Computed values

- AgPd2W (space group P4/mmm, No. 123), neutral Ag-on-Pd antisite (AgPd), relative to the pure elements, supercell of 32 atoms: r2SCAN formation enthalpy 0.96 eV
- Ba2O8SrV2 (space group R-3m, No. 166), neutral native O interstitial (O_i), relative to the pure elements, supercell of 26 atoms: HSE06 formation enthalpy 3.96 eV
- TiNiCu4Al2 (space group Pmmm), neutral Ni-on-Al antisite (next to 2 Al, 8 Cu and 2 Ti), 32-atom cell, from the pure elements: HSE06 (remark: doubtful: it includes the strain energy of another functional's geometry) formation enthalpy 0.00 eV
- Hf3N4Sc (space group Pm-3m, No. 221), neutral Hf-site vacancy (VHf), relative to the pure elements, supercell of 32 atoms: PET-OMat-S (machine-learned potential) formation enthalpy 2.72 eV
- AuCu5Zn2 (space group Pbam, No. 55), neutral Cu-site vacancy (VCu) (site 2 of 3), relative to the pure elements, supercell of 32 atoms: r2SCAN+SOC formation enthalpy 0.81 eV
- Y2FeC2 (space group C2/m), neutral C vacancy (next to 1 Fe), 30-atom cell, from the pure elements: r2SCAN (remark: doubtful) formation enthalpy 1.27 eV
- FePSe (space group P21/c), neutral P vacancy, 48-atom cell, from the pure elements: SevenNet-l3i5 (machine-learned potential) formation enthalpy 0.68 eV
- Ag9BS6 (space group P1), neutral Ag vacancy (site 9 of 9), 32-atom cell, from the pure elements: HSE06 (remark: doubtful: it includes the strain energy of another functional's geometry) formation enthalpy 0.78 eV
- Ga6LaSc (space group P4/mmm, No. 123), neutral Sc-site vacancy (VSc), relative to the pure elements, supercell of 32 atoms: r2SCAN formation enthalpy 2.58 eV
- AuMoV2 (space group P4/mmm, No. 123), neutral vanadium-on-Au antisite, relative to the pure elements, supercell of 32 atoms: mBEEF (remark: doubtful: it includes the strain energy of another functional's geometry) formation enthalpy 0.14 eV
- Ba4P2S (space group I41/amd), neutral P interstitial, 28-atom cell, from the pure elements: r2SCAN+D3(BJ) (remark: doubtful) formation enthalpy 0.24 eV
- Pb5SnS5Te (space group P3m1), neutral Sn-on-Pb antisite (site 5 of 5), 36-atom cell, from the pure elements: LDA (remark: doubtful: it includes the strain energy of another functional's geometry) formation enthalpy 0.18 eV
- Pd14SnZr (space group P4/mmm, No. 123), neutral Pd-site vacancy (VPd) (site 1 of 5), relative to the pure elements, supercell of 32 atoms: SevenNet-l3i5 (machine-learned potential) formation enthalpy 1.07 eV
- AgPd3Zn (space group C2/m, No. 12), neutral Ag-site vacancy (VAg), relative to the pure elements, supercell of 30 atoms: r2SCAN formation enthalpy 1.44 eV
- Cu3Ni (space group P4/mmm, No. 123), neutral O at an interstitial site (O_i), Ni-rich case, periodic cell with 32 atoms: LDA (remark: doubtful: it includes the strain energy of another functional's geometry) formation enthalpy -0.12 eV
- Cu5RuTi6 (space group Cm, No. 8), neutral Ru-on-Cu antisite (RuCu) (site 3 of 3), relative to the pure elements, supercell of 36 atoms: HSE06 (remark: doubtful: it includes the strain energy of another functional's geometry) formation enthalpy -0.29 eV
- SSeW (space group Pnnm, No. 58), neutral W-site vacancy (VW), relative to the pure elements, supercell of 24 atoms: r2SCAN+D3(BJ) formation enthalpy 5.26 eV
- Cu5S7Si2 (space group C2, No. 5), neutral N at an interstitial site (N_i), relative to the pure elements, supercell of 28 atoms: MS-PBEl (remark: doubtful: it includes the strain energy of another functional's geometry) formation enthalpy 2.28 eV
- Pd3Se4Y (space group Pm-3n, No. 223), neutral Se-site vacancy (VSe), relative to the pure elements, supercell of 32 atoms: PET-OMAD-S (machine-learned potential) formation enthalpy 2.62 eV
- IrCo6Ni (space group P-6m2), neutral H interstitial, 24-atom cell, from the pure elements: PBEsol formation enthalpy -0.06 eV
- As2CoRuSr (space group I-4m2, No. 119), neutral Sr-site vacancy (VSr), relative to the pure elements, supercell of 25 atoms: rev-vdW-DF2 (remark: doubtful: it includes the strain energy of another functional's geometry) formation enthalpy 2.65 eV
- Cl4Cs2I2Pd (space group I4/mmm, No. 139), neutral I-on-Cl antisite (ICl), relative to the pure elements, supercell of 36 atoms: mBEEF (remark: doubtful: it includes the strain energy of another functional's geometry) formation enthalpy 1.01 eV
- Cs2NaNbOF5 (space group I4mm), neutral Na interstitial, 30-atom cell, from the pure elements: r2SCAN+SOC (remark: doubtful: it includes the strain energy of another functional's geometry) formation enthalpy 1.66 eV
- AuKMgSe2 (space group P2/c, No. 13), neutral Mg-site vacancy (VMg), relative to the pure elements, supercell of 30 atoms: PET-OMat-S (machine-learned potential) formation enthalpy 3.80 eV
- HfMoN4Ti2 (space group P-3m1, No. 164), neutral Hf-on-Ti antisite (HfTi), relative to the pure elements, supercell of 32 atoms: HSE06 (remark: doubtful: it includes the strain energy of another functional's geometry) formation enthalpy 0.42 eV
- Rb5AuO2Po (space group P4/mmm), neutral Rb-on-Au antisite, 36-atom cell, from the pure elements: r2SCAN+D3(BJ) formation enthalpy 1.68 eV
- LiAgBi2Se4 (space group P2/m), neutral Ag-on-Bi antisite (site 1 of 2), 32-atom cell, from the pure elements: MACE-MPA-0+D3(BJ) (machine-learned potential) formation enthalpy 1.15 eV
- Pd2Se3SnTe3 (space group Cm, No. 8), neutral Pd-site vacancy (VPd) (site 1 of 2), relative to the pure elements, supercell of 27 atoms: LDA (remark: doubtful: it includes the strain energy of another functional's geometry) formation enthalpy 1.71 eV
- Hf2Te6Ti (space group P-3m1, No. 164), neutral Te-site vacancy (VTe) (site 2 of 3), relative to the pure elements, supercell of 36 atoms: rVV10 formation enthalpy 2.35 eV
- AgAlCaY (space group F-43m, No. 216), neutral Y-site vacancy (VY), relative to the pure elements, supercell of 32 atoms: PET-OMAD-S (machine-learned potential) formation enthalpy 2.42 eV
- Sb3Zr5 (space group P63/mcm, No. 193), neutral native Zr interstitial (Zr_i), Zr-rich case, periodic cell with 32 atoms: PBEsol formation enthalpy 1.19 eV
- MgHgZn2Te4 (space group P3m1), neutral Mg vacancy, 32-atom cell, from the pure elements: SevenNet-l3i5 (machine-learned potential) formation enthalpy 2.41 eV